DFT results

We ran SCAN on ordered Rb0.25Na0.75F in No. 221 (remark: doubtful: it includes the strain energy of another functional's geometry) and found that its NaF–RbF mixing energy (Fm-3m endmembers as reference) is 169.4 meV atom⁻¹.